{"formula": "KCrOsO₆", "sg": "P312", "case": "(11-20) surface plane, 10.2 Å thick film", "xc": "DFT (r2SCAN)", "remark": "not the ground state; doubtful: the gap is so narrow that the bands may be crossed or inverted", "calculated band gap [eV]": 0.09}
{"formula": "TiWP₂", "sg": "P-3m1", "case": "(11-20) surface plane, 11.2 Å thick film", "xc": "HSEsol", "calculated band gap [eV]": 0.00}
{"formula": "hexagonal close-packed Ba", "case": "(10-10) surface plane, 7.5 Å thick film", "xc": "optB88-vdW", "calculated band gap [eV]": 0.00, "observed": "bulk Ba (phase not stated): band gap = 0 eV (metallic, no gap)"}
{"formula": "Sr3AsSb", "sg": "Pmmn", "case": "(100) surface, 9.5 Å film", "xc": "DFT (r2SCAN)", "calculated band gap [eV]": 0.67}
{"formula": "BaInGa₂Ge", "sg": "C2", "case": "(100) surface plane, 4.8 Å thick film", "xc": "hybrid DFT (HSE06)", "calculated band gap [eV]": 0.00}
{"formula": "YRh₂B₂C", "sg": "I4/mmm", "case": "(100) surface plane, 5.6 Å thick film", "xc": "HISS+SOC", "calculated band gap [eV]": 0.00}
{"formula": "V₁₀Mo", "sg": "C2/m", "xc": "HISS", "calculated band gap [eV]": 0.00}
{"formula": "ZrPd₂Al₅", "sg": "I4/mmm", "case": "(100) surface plane, 6.1 Å thick film", "xc": "BEEF-vdW", "calculated band gap [eV]": 0.00}